DFT results

According to HISS, one F atom replacing one O atom in amorphous In-Ga-Zn oxide (In:Ga:Zn atomic ratio 1:3:2) (EF at CBM, vs. ½F₂ and ½O₂, original O-site coordination: 1 Ga (1.87 Å) + 2 In (2.07, 2.07 Å)) (remark: a learned potential made the glass; not checked against measurements; one site in one model; the ion has left its site, so it's more like an interstitial near a neutral vacancy) has a defect formation energy, q = -1 of -0.18 eV.
At the RPBE//rev-vdW-DF2 level, CH₃CH(CH₃)NC(CH₃)N adsorbed on the Cu(111) surface (remark: the same calculation in rev-vdW-DF2 missed its lab check) shows a formation energy w.r.t. CH₄(g) + NH₃(g) + H₂(g) of 6.85 eV.